HfPtS4 (P2/m) by optB86b-vdW → calculated band gap 0.76 eV
BCuSi (P6_3/mmc) by DFT-PBEsol → volume 11.6 Å³ per atom
Mg2ZnCdO4 (P-4m2), -1% uniaxial strain along [110] by RPBE → electron effective mass 0.25 electron masses
O7ScSi2Y (C2), (001)-plane biaxial strain: +3.6% by DFT (LDA) (remark: doubtful) → electron effective mass 1.04 electron masses
antiperovskite Co3NZn by DFT-PBE → magnetic moment 0.58 μB per atom
HfSSe (P2/m), (100)-plane biaxial strain: +1.5% by rev-vdW-DF2 → volume 24.2 Å³ per atom
As3Ba2PPd4 (P4mm), (110)-plane biaxial strain: -1% by DFT-PBE → lattice constant a 4.376 Å, lattice constant c 11.58 Å, density 7.163 g/cm³, mean distance to the nearest neighbour 2.702 Å, shortest distance from P to its first shell of neighbours 2.452 Å, longest distance from P to its first shell of neighbours 2.531 Å
Co3GeSi2Ti3 (P-6) by PET-OMat-S (machine-learned potential) → elastic constant C44 112.5 GPa, Poisson's ratio (Hill average) 0.281, longitudinal speed of sound in a polycrystal 6.825 km/s, transverse speed of sound in a polycrystal 3.767 km/s, elastic Debye temperature 528.5 K
Pt5Y (P6/mmm) by DFT (LDA) → density of states within about 0.2 eV of the Fermi level 0.664 states/eV per atom
SeTeZr, two-dimensional crystal by DFT-PBE → density of states within about 0.2 eV of the Fermi level 0.212 states/eV per atom
Ge5Sb8Si (Pm) by DFT-PBE → density 5.102 g/cm³, mean distance to the nearest neighbour 2.682 Å, lattice constant a 10.99 Å, lattice constant b 4.092 Å, lattice constant c 11.27 Å, β of the conventional cell 118.7 °
HgMg3S2Se2 (P3m1) by DFT (LDA) → electron effective mass 0.13 electron masses
Zr3GeO8 (Immm), +1% uniaxial strain along [010] by DFT-PBE → lattice constant a 6.368 Å, lattice constant b 6.856 Å, lattice constant c 6.793 Å, density 5.311 g/cm³, mean distance to the nearest neighbour 2.007 Å, shortest distance from Zr to its first shell of neighbours 2.061 Å
BaO4RuSr (I4mm), (001)-plane biaxial strain: -4.5% by DFT-PBEsol → volume 13.2 Å³ per atom
Hf2O9Pb3Zr (Cmm2) by PBE+rVV10L → electron effective mass 0.33 electron masses
InSb6Sc3Y2 (Cm) by PET-OMat-S (machine-learned potential) → bulk modulus 56 GPa
β-N4Sn3 by DFT (r2SCAN) → calculated band gap 0.54 eV; vs experimental value: N4Sn3 (γ, spinel, Fd-3m): band gap 1.55 eV
SSeW, two-dimensional crystal, biaxial strain ε∥ = -2% by HSE03 (remark: doubtful) → electron affinity 3.18 eV
Sr2CrZn4Ge (Cmcm) by DFT-PBE → lattice constant a 4.580 Å, lattice constant b 16.65 Å, lattice constant c 9.309 Å
Ni4N (P-43m), +2% biaxial strain in the (001) plane by DFT-PBEsol → density 8.003 g/cm³, mean distance to the nearest neighbour 1.736 Å, shortest distance from N to its first shell of neighbours 1.736 Å, longest distance from N to its first shell of neighbours 1.736 Å, strain normal to the (001) plane -3.811 %
Bi3Sr (Pm-3m) by PET-MAD-S 1.6 (machine-learned potential) → shear modulus (Hill average) 9.41 GPa, Young's modulus (Hill average) 26.42 GPa, elastic constant C11 51.17 GPa, elastic constant C12 42.81 GPa, elastic constant C44 16.06 GPa, Poisson's ratio (Hill average) 0.403
FeMn3 (Pmmm) by SCAN (remark: doubtful) → density of states within about 0.2 eV of the Fermi level 1.393 states/eV per atom, mean Fermi velocity 2.798 10⁵ m/s
NbMoS4, sheet, -2% biaxial strain in its plane by DFT-PBE → work function 5.96 eV
NbO6Pb2Sc (Pmm2) by DFT-PBEsol → density 7.891 g/cm³, mean distance to the nearest neighbour 2.036 Å, lattice constant a 3.999 Å, lattice constant b 8.056 Å, lattice constant c 4.234 Å, mean distance from the Sc site to its 6 nearest neighbours 2.090 Å
Ge3N4 (I-43d) by DFT-PBEsol → density 5.755 g/cm³, mean distance to the nearest neighbour 1.849 Å, lattice constant a 6.812 Å, mean distance from the Ge site to its 4 nearest neighbours 1.849 Å; vs experimental value: Ge3N4 (hexagonal): density 5.25 g/cm³ (powder, 298 K)
C5Ta3Ti2 (C2/m) by rVV10 (remark: doubtful: it includes the strain energy of another functional's geometry) → formation energy -0.74 eV per atom
K2NbO6Ta (R3m) by RPBE → calculated smallest direct gap 2.398 eV
C2GeSn (R3m), [0001] axis strained uniaxially by +1.6% by PET-OMat-S (machine-learned potential) → volume 14.9 Å³ per atom
Cs2AgGaCl6 (P-3m1), +2.4% uniaxial strain along [0001] by DFT-PBE → lowest optical phonon at the zone centre (negative if imaginary) 30.34 cm⁻¹
C2NbTa (P-6) by RPBE → volume 12.6 Å³ per atom
cubic AlLaO3, (001)-plane biaxial strain: +2.25% by BLYP+D4 → lowest optical phonon at the zone centre (negative if imaginary) 115.6 cm⁻¹
CrLaSn4 (Pmma) by DFT-PBE → volume 25.4 Å³ per atom